DFT results

When Pt₅NiCu₄ [P4/mmm] is calculated with MACE-MPA-0 (machine-learned potential), the bulk modulus K is 179 GPa.

We ran EAM (force field) on W5Ta4 [I4/mmm] and found that its bulk modulus K is 251 GPa.

We ran DFT (PBEsol) on GeSi₈C [Cm] and found that its bulk modulus K is 101 GPa.

We ran r2SCAN meta-GGA on MoCo4 [C2/m] (remark: doubtful: the result may have an error that comes from the set-up or the analysis) and found that its bulk modulus K is 168 GPa.